## ZrNbAlC (P-6m2), (11-20) surface, 4.8 Å film
PBEsol results
vacuum work function: 3.58 eV

## V$_{2}$Hf$_{2}$C$_{3}$ (C2/m, monoclinic), (001)-oriented surface, 10.0 Å thick
HSE06 results
remark: doubtful
vacuum work function: 4.09 eV

## SnPtRuSc (I$\bar{4}$m2, tetragonal), (100)-oriented surface, 10.7 Å thick
vdW-DF3-opt1 results
vacuum work function: 4.16 eV

## Ni$_{2}$TiLaGe$_{2}$ (P$\bar{3}$m1, trigonal), (11$\bar{2}$0)-oriented surface, 8.2 Å thick
r2SCAN results
vacuum work function: 3.88 eV

## AlGaAu$_{2}$Ba (P4/nmm, tetragonal), (100)-oriented surface, 6.9 Å thick
HSE06 results
vacuum work function: 3.26 eV

## Ag$_{4}$PdMg$_{5}$, slab model of the (101) surface, ~13 Å slab cut parallel to {510} of the cubic parent structure, with Cu occupying the outermost Ag sites
PBEsol results
vacuum work function: 3.80 eV

## In$_{3}$Ti$_{4}$Hf$_{2}$ (C2/m, monoclinic), (100)-oriented surface, 13.8 Å thick
HSEsol results
vacuum work function: 3.99 eV

## MoMgN$_{2}$ (P6$_{3}$/mmc, hexagonal), (11$\bar{2}$0)-oriented surface, 5.8 Å thick
r2SCAN+D3(BJ) results
vacuum work function: 3.35 eV

## LaZrPd2, (110) film, about 7 Å thick (on the ordered crystal's own axes), with Sc for the outermost La
r2SCAN results
vacuum work function: 3.66 eV

## CuPd$_{2}$Ta (P4/mmm, tetragonal), (110)-oriented surface, 4.0 Å thick
HSE06 results
vacuum work function: 4.39 eV

## ScPtAg (P4/nmm), (001) surface, 8.7 Å film
HSEsol+SOC results
vacuum work function: 4.72 eV

## TaTiGe (I4/mmm, tetragonal), (001)-oriented surface, 14.1 Å thick
PBEsol results
vacuum work function: 3.68 eV

## CrV$_{4}$ (R$\bar{3}$m, rhombohedral), (10$\bar{1}$1)-oriented surface, 10.3 Å thick
r2SCAN results
vacuum work function: 3.69 eV

## Cu$_{2}$AuMg (I4/mmm, tetragonal), (100)-oriented surface, 5.8 Å thick
r2SCAN+SOC results
remark: doubtful: the k-mesh, or the interpolation on it, may be too coarse
vacuum work function: 4.23 eV

## Pd$_{2}$FeO$_{6}$, neutral palladium-on-iron antisite in a sheet, 36 atoms/cell
PBEsol results
remark: doubtful
vacuum work function: 6.83 eV

## SnPb$_{4}$S$_{5}$ (C2/m, monoclinic), (010)-oriented surface, 6.2 Å thick
r2SCAN+rVV10 results
remark: doubtful
vacuum work function: 3.84 eV